{"compound": "tetragonal ScTaO4", "space_group": "I4_1md, No. 109", "system": "temperature: 300", "method": "Boltzmann equation in PET-MAD, on a structure that the potential relaxed and DFT didn't", "relative coherence contribution to the lattice thermal conductivity at 300 K (BTE, machine-learned potential) [%]": 7, "4-phonon scattering normalised by total scattering for heat-transporting modes at 300 K (phonon Boltzmann equation, MLFF) [%]": 9, "Λ_50 at 300 K (phonon BTE, MLIP) [nm]": 27.9, "phonon thermal conductivity along a at 300 K from the BTE with MLIP force constants [W m-1 K-1]": 6.95, "κ_ph,b (300 K, MLIP + BTE) [W m-1 K-1]": 6.95, "κ_L along c at 300 K (MLIP-BTE) [W m-1 K-1]": 10.73}
{"compound": "hexagonal La2O2S", "system": "temperature: 300", "method": "Boltzmann equation in PET-MAD, on a structure that the potential relaxed and DFT didn't", "relative coherence contribution to the lattice thermal conductivity at 300 K (BTE, machine-learned potential) [%]": 1, "4-phonon scattering normalised by total scattering for heat-transporting modes at 300 K (phonon Boltzmann equation, MLFF) [%]": 5, "Λ_50 at 300 K (phonon BTE, MLIP) [nm]": 68.0}